First-principles data

| compound | space group | system | theory | result |
|---|---|---|---|---|
| ZrTiN2 | P-3m1 | - | DFT (PBEsol) | volume 10.5 Å³/atom |
| La3Cu3Al | P2_1/m | neutral La-site vacancy (15-fold site), 28-atom cell | DFT (PBEsol) | density of states within about 0.4 eV of the Fermi level 0.912 states/eV per atom |